Calculated properties

[B3LYP-D4/C-PCM] intermediate (IM) on the aqueous-phase pathway for Sn–O bond breaking by H3PO4 in the SnF3-OSn(OH)3 cluster model of SnO2, 3 further explicit waters, etchant at 1 mol/L, a path on which the metal first binds the new group; at this point: with the bond whole and a new group other than water on the metal: Sn-O distance (bond to the leaving group) = 2.091 Å
[B3LYP-D4/C-PCM] third transition state in the aqueous cleavage of the Sn-O bond of SnF3-OSi(OH)3 (a cluster model of a silicate of Sn) by HCl, 3 further explicit waters, etchant at 1 mol/L, its parts already together, a path on which the metal first binds the new group; at this point: Sn-O breaks: Sn-O distance (bond to the leaving group) = 2.693 Å, magnitude of the imaginary frequency = 38 cm-1